Simulation summary

Calculations on Ti(C7H13BN)Cl3 in the solid state (molecular crystal, space group P21, 2 formula units per primitive cell) with rev-vdW-DF2 yield a closest approach of chlorine and carbon atoms in different molecules of 3.41 Å.